| crystal | case | theory | remark | C_Q (e²qQ/h) of ¹⁷O [MHz] |
|---|---|---|---|---|
| amorphous 1:3:6 indium-gallium-zinc oxide | O atom (bonded to 2 Ga and 2 Zn; 3.07 Å from the defect) at an O vacancy holding one H (charge -1; as H on metal; the missing O was bonded to 1 In, 2 Ga and 1 Zn; nearest metals Ga at 1.7 Å, Ga at 1.7 Å, Zn at 1.9 Å, In at 2.6 Å and Ga at 3.2 Å) | HSE06 on r2SCAN geometries | such values missed their lab check; a learned potential made the glass; metals trap two of the electrons, and in HSE06 such forms are almost never as stable as charge +1 | 2.72 |